DFT results

According to HSE06, rhombohedral TaWCo9Cu (R3m, rhombohedral) has a formation enthalpy of 0.10 eV/atom.